First-principles data

compound; symmetry; case; method; remark; largest local magnetic moment (spin contribution) [Bohr magnetons]
K16Au4TeCl11; I4/mmm; -; LDA; -; 0.766
AgCd2GaS4; Pmn21; C substituting for S (site 1 of 3), 1 in 16; r²SCAN; doubtful; 0.859
MnZn2O3; Cc, No. 9; -; AK13; -; 4.496
InSiTe3; P-31m, No. 162; Mo replacing Te (Mo_Te), site fraction 1/18; RS-DDH; -; 1.666